| Compound | Symmetry | Theory | Result |
|---|---|---|---|
| Au4 Ga3 Sb3 | P3m1 | r2SCAN | resistivity times mean free path along worst axis 18.4 ×10⁻¹⁶ Ω m² |
| La4S2Br3 | P-3m1 | r2SCAN+rVV10 | mean Bader basin volume (La) 23.9 Å³; mean Bader basin volume (S) 27.3 Å³; mean Bader basin volume (Br) 36.2 Å³ |
| Zr3Zn3O | Fd-3m | r2SCAN | site moments (Zr) 0.04 μB |
| C12H14Br2I4N2Pb | P2_1/c | r2SCAN+rVV10 | field gradient Vzz (N) 1.74 ×10²¹ V/m²; field gradient's asymmetry (N) 0.24; quadrupole coupling size (N) 0.861 MHz; highest NQR line (N) 0.698 MHz; field gradient Vzz (Pb) -11.4 ×10²¹ V/m²; field gradient's asymmetry (Pb) 0.74 |